Computed values

According to HSE, CaNi<sub>2</sub>In<sub>2</sub>(110) surface (space group C2/m) (film thickness 11.1 Å) has a work function of 4.05 eV.
At the DFT-LDA level, a freestanding sheet of RhTeBr (space group C2/m) (1 monolayer) shows an electron affinity of 4.58 eV.
According to r²SCAN, a neutral nitrogen monovacancy (V<sub>N</sub>) (site 2 of 3) in Hf<sub>2</sub>Zr<sub>3</sub>C<sub>2</sub>N<sub>3</sub> (space group Cm) (supercell of 30 atoms) has a mean outward shift of the defect site's first shell of neighbours of 0.075 Å and a largest shift of a host atom of 0.086 Å.
At the r2SCAN+SOC level, ScZr<sub>3</sub>Cu<sub>4</sub>(110) surface (space group P4/mmm) (film thickness 4.5 Å) shows a computed band gap of 0.00 eV.
According to HSE12, a (100)-oriented surface of strontium lanthanum gallate (SrLaGaO<sub>4</sub>) (space group I4mm) (film thickness 5.8 Å) has an electron affinity of 1.43 eV.
According to GGA-PBEsol, Fe<sub>2</sub>Al<sub>3</sub> (space group I4/mmm) has a computed band gap of 0.00 eV.
According to r²SCAN, TaNb2Mo3 (space group P4/mmm) has a formation energy of -0.16 eV/atom.
At the DD-RSH-CAM level, a neutral zinc monovacancy (V<sub>Zn</sub>) (next to 3 S and 1 Se) in Be<sub>2</sub>Zn<sub>3</sub>S<sub>3</sub>Se<sub>2</sub> (space group R3m) (supercell of 70 atoms) (remark: doubtful) shows a net spin moment of the cell of 2 μB.